- alpha-Al2O3 (space group R-3c): r²SCAN+U crystal density 3.99 g/cm³ [experiment: density 3.97 g/cm³ (α, theoretical density)]